## orthorhombic Cd1 S3 Se1 Zn3 (Amm2, No. 38)
PBEsol results
mean electron effective mass: 0.13 electron masses

## tetragonal Ag1 Cu1 In1 Pd1 (P4mm, No. 99), on the lattice of PdAuAgCu
r2SCAN+D3(BJ)-ATM+SOC results
density of states within about 0.2 eV of the Fermi level: 0.333 states/eV per atom

## monoclinic ordered BeTe0.25S0.75 (Pm, No. 6)
rVV10 results
formation energy: -0.80 eV per atom

## tetragonal I1 N1 Zr1 (P4/nmm, No. 129)
r2SCAN+D3(BJ) results
volume: 22.0 Å³ per atom

## tetragonal ordered Ge0.2Si0.8 (I-4m2, No. 119), at 1 GPa
PBEsol results
volume: 20.3 Å³ per atom

## monoclinic C3 Cd1 Mg2 N6 (C2/m, No. 12)
LDA results
formation energy: -0.57 eV per atom

## Na2CdSnTe4 (I-4)
SOGGA11 results
formation energy: -0.61 eV per atom

## orthorhombic Ir1 La1 Rh1 (Imma, No. 74)
HSEsol results
volume: 18.1 Å³ per atom

## rhombohedral Cs1 O2 Tl1 (R-3m, No. 166)
r²SCAN results
lattice constant a: 3.551 Å
lattice constant c: 20.12 Å
density: 8.373 g/cm³
mean distance to the nearest neighbour: 2.515 Å
mean distance from Tl to its 6 nearest neighbours: 2.350 Å
expt.: a = 3.39, c = 20.8 Å (α-NaFeO2 type)

## monoclinic Cu2 Ga2 Se5 Zn1 (Cm, No. 8)
MACE-MPA-0 (machine-learned potential) results
formation energy: -0.53 eV per atom

## tetragonal Al2 As3 B1 (I-4m2, No. 119), -0.75% biaxial strain in the (001) plane
HSE06 results
computed smallest direct gap: 1.679 eV

## triclinic Cd5 S1 Se2 Te2 (P1, No. 1)
BEEF-vdW results
volume: 32.2 Å³ per atom

## orthorhombic Cd6 Se1 Te5 (Pmm2, No. 25)
PBEsol results
lowest optical phonon at the zone centre (negative if imaginary): 25.73 cm⁻¹
mean lattice thermal conductivity at 300 K: 4.252 W/(m K)
mean lattice thermal conductivity at 300 K with a single isotope of each element: 4.302 W/(m K)

## orthorhombic Fe2 Sn1 Zr2 (Cmmm, No. 65)
PBEsol results
density of states within about 0.2 eV of the Fermi level: 0.952 states/eV per atom
spin polarisation near the Fermi level: -2.76 %
shear modulus (Hill average): 48.67 GPa
Young's modulus (Hill average): 129.8 GPa
largest spin moment on one atom: 0.934 μB
Poisson's ratio (Hill average): 0.333

## tetragonal Ga2 Ge1 Zr1 (I4/mmm, No. 139)
PET-OMAD-S (machine-learned potential) results
remark: without LO-TO splitting
highest zone-center phonon frequency: 246 cm⁻¹

## MgCu2SiS4 (I-42m)
PBEsol results
elastic Debye temperature: 372.6 K